Calculations on CePrH6 (space group P4/mmm) with r2SCAN meta-GGA yield a largest spin moment on one atom of 2.088 μB. With HSE06@PBE, we obtain for a (1 1 0) slab of rock-salt strontia (film 5.4 angstroms in thickness) a computed band gap of 2.47 eV. Experiment gives bulk SrO (Fm-3m) a band gap of 5.8 eV.